According to rev-vdW-DF2, the Ti(N(CH3)2)3 surface species on the Al-terminated (110) face of Al3Ti has a nearest-neighbor distance from adsorbate Ti to surface Ti of 2.87 Å, a d(Ti_ads–Al_surf), shortest of 2.89 Å, a d(N_ads–Al_surf), shortest of 2.01 Å, a largest Ti-N bond length inside the adsorbate of 2.14 Å and a largest C-N bond length inside the adsorbate of 1.48 Å.